First-principles data

Formula  Case  Functional  Remark  Result
aminated monoclinic HfO2(001), with 3.8 bridging NH2 and 3.8 bridging OH per nm²  surface N atom (bonded to 3 H and Hf; 1.0 Å above the adsorbate-free surface's top heavy atom) beside reacted HF (split into F (on Hf) and H (on N)), coverage 0.95 per nm²  r2SCAN+rVV10  the surface is metastable, as it has a lower form; other products may be lower  min. N-H bond distance 1.01 Å; maximum bond distance r_max(N–H) 1.02 Å; bond length d(N-Hf) 2.38 Å
gallium zinc oxide (amorphous, 2 Ga per 1 Zn)  O atom (neighbours Ga at 1.84 Å (which has 4 O), Ga at 1.87 Å (3 O), Zn at 1.95 Å (4 O); 2.62 Å from the defect) at an O vacancy holding two H (charge 0; as two H on metals; the missing O was bonded to 2 Ga and 1 Zn; nearest metals Ga at 1.7 Å, Ga at 1.9 Å, Zn at 2.0 Å, Zn at 3.0 Å and Ga at 3.1 Å)  HSE06 on r2SCAN geometries  such values missed their lab check; a learned potential made the glass  C_Q (e²qQ/h) of ¹⁷O 5.31 MHz; EFG asymmetry parameter η 0.70